First-principles data

1. rhombohedral Sc2Al4C5 in R-3m, #166: DFT (r2SCAN) cell volume per atom 11.9 Å3/atom
2. tetragonal CsRbZnTiO4 in I-4, #82: DFT (r2SCAN) cell volume per atom 18.0 Å3/atom
3. tetragonal Ba2BiH2 in I4/mmm, #139: DFT (PBEsol) cell volume per atom 26.8 Å3/atom
4. tetragonal Li3Ag5Si4P8 in I-4c2, #120: DFT (r2SCAN) cell volume per atom 18.5 Å3/atom